Calculated properties

At the DFT (PBE) level, CsI3Pb (space group Pm-3m) (under 2 GPa) shows a calculated band gap of 1.12 eV. According to r2SCAN meta-GGA, F7SrVZn (space group C2) has a net moment of 0.20 μB/atom. According to optB88-vdW, LiZrNbAg (space group Pmm2) (-1% biaxial strain in the (100) plane) has a density of states within about 0.2 eV of the Fermi level of 0.921 states/eV per atom. At the DFT (PBE) level, ZrSiGe2 (space group Cm) shows a density of states within about 0.4 eV of the Fermi level of 0.466 states/eV per atom. According to DFT (PBEsol), Ti3IrSi4 (space group Pm) has a lattice constant a of 4.898 Å, a lattice constant b of 3.765 Å, a lattice constant c of 6.136 Å, a density of 6.578 g/cm³, a mean distance to the nearest neighbour of 2.473 Å and a β of the conventional cell of 91.58 °. At the DFT (PBE) level, Nb2V2MnC3 (space group P63/mmc) shows a largest spin moment on one atom of 3.470 μB. According to PET-OMat-S (machine-learned potential), Cd3GaN (space group Pm-3m) (remark: without LO-TO splitting) has a top optical phonon of 325 cm-1. At the DFT-LDA level, NiRu (space group R-3m) (+1.6% (0001) biaxial strain, out-of-plane dimension fixed) shows a mean distance to the nearest neighbour of 2.548 Å, a shortest distance from Ni to its first shell of neighbours of 2.548 Å and a longest distance from Ni to its first shell of neighbours of 2.611 Å.